crystal	system	theory	remark	result
H at the Σ9 (111)/(-1-15)[1-10] asymmetric tilt grain boundary in fcc Cu	one solute atom per 1.00 nm²	DFT (PBEsol)	only its sign in r2SCAN was checked against measurements	ΔW_sep per solute atom (Rice-Wang), solute at the most stable site of either fracture surface, negative for embrittlement -0.59 eV
Pd at the Σ3 (112)[1-10] symmetric tilt grain boundary in bcc Mo	one solute atom per 0.73 nm²	RPBE	only its sign in r2SCAN was checked against measurements	Rice-Wang change in work of separation per solute atom, solute left in its as-cleaved position (negative if embrittling) -0.92 eV